DFT results

When Fe3B2 (space group P4/mbm) is calculated with revTPSS, the computed Eg is 0.00 eV. When ZrTeSe (space group P3m1) is calculated with r2SCAN+rVV10, the atomic volume is 28.4 Å3/atom.